ordered TiSi0.5Ge0.5 [No. 14], superlattice with 2/2 periodicity | r2SCAN meta-GGA | formation energy -0.71 eV per atom
ordered Mo0.5W0.5Ni3 [No. 123], superlattice with 1/1 periodicity | r2SCAN meta-GGA (remark: doubtful: the cells may be in different spin or electronic states, so their differences needn't come from the stated change) | formation energy 0.09 eV per atom
WPtPd intermetallic [No. 44] | MS-B86bl (remark: doubtful: it includes the strain energy of another functional's geometry) | formation energy -0.28 eV per atom
palladium lead selenide (PdPbSe) [No. 29] | rMS-RPBEl (remark: doubtful: it includes the strain energy of another functional's geometry) | formation energy -0.30 eV per atom
strontium cadmium indium silicide (Sr4CdInSi2) [No. 25], superlattice with 1/1 periodicity | WC (remark: doubtful: it includes the strain energy of another functional's geometry) | formation energy -0.46 eV per atom
V4Cr intermetallic [No. 166] | r2SCAN meta-GGA | formation energy 0.02 eV per atom
Ni4In3Sn3 intermetallic [No. 13], superlattice with 2/2 periodicity | BLYP (remark: doubtful: it includes the strain energy of another functional's geometry) | formation energy 0.07 eV per atom
hexagonal Y2O3 [No. 164] | RPA@r2SCAN | formation energy -3.86 eV per atom [measured: Y2O3 (cubic, Ia-3): formation enthalpy -455.4 kcal/mol (298 K)]
SrRhNiSb2 [P4/nmm] | r2SCAN meta-GGA | formation energy -0.69 eV per atom
titanium aluminum boride (TiAlB4) [No. 191], superlattice with 2/2 periodicity | PET-MAD-S 1.6 (machine-learned potential) | formation energy -0.55 eV per atom
TiPtGeSi [No. 6] | r2SCAN meta-GGA (remark: doubtful: it includes the strain energy of another functional's geometry) | formation energy -0.52 eV per atom
ErPdAsP [No. 129] | r2SCAN meta-GGA | formation energy -1.01 eV per atom